Computed values

amorphous InGaZnO₄ (a-InGaZnO₄), In atom (bonded to 5 O and 1 H; to 6 O without the defect; 1.92 Å from the defect) at an O vacancy holding one H (charge +1; as H on metal; the missing O was bonded to 1 In, 1 Ga and 2 Zn; nearest metals Zn at 2.1 Å, Ga at 2.1 Å, In at 2.1 Å, Zn at 2.3 Å and Zn at 3.3 Å) / r²SCAN (remark: not checked against measurements; a learned potential made the glass; without the cell's charged background, about 0.2 eV higher per unit of positive charge; with the core hole its sign may differ) / initial-state In 1s binding-energy shift (relative to its element's mean in the defect-free film): -0.08 eV / initial-state In 1s binding-energy shift (relative to the same atom without the defect): 0.22 eV